DFT results

compound	symmetry	system	theory	remark	result
P21/c ZrO2 with 6.25% of the cations replaced by Y, charge-balanced by O vacancies at 1.56% site concentration	-	εxx = εyy = +3% referred to the polar phase's (001) plane, this phase's own lowest-energy orientation, one SQS realization, Zr30Y2O63	HSE06 on r2SCAN+rVV10 geometries	not checked against measurements	offset of the highest occupied level from that of the polar Pca2_1 film, aligned at the anions 0.03 eV; conduction-band offset relative to the polar Pca21 film (anion-aligned) 0.33 eV
interstitial H near the interface of SiO2 on Si(001) (model 2)	-	1.9 Å into the Si from interface 2, bonded to 2 Si at charge +1, bonded to 1 Si at charge -1, Fermi level at the VBM of Si, against H2 molecules	r2SCAN meta-GGA	one site in one model; not checked against measurements	defect formation energy E_f for q = +1 0.49 eV; defect formation energy E_f for q = 0 0.81 eV; defect formation energy E_f for q = -1 1.39 eV
parallel-aligned WSe2 bilayer with the top layer shifted halfway from AbA BcB to AbA CaC stacking	-	stacking notation starts at the bottom, capitals mark anions	RPA@PBEsol on r2SCAN+rVV10 geometries	not checked against measurements; sensitive to the layer spacing, which this method didn't relax	ΔE_tot w.r.t. AbA BcB stacking 14.10 meV per unit cell
As1 Ge1 Se1	Pnna	B at the Se position (BSe)	HSE06 hybrid DFT	-	nearest-neighbour B–Se distance, charge state -3 2.11 Å; B dopant offset from the lattice site at q = -3 0.80 Å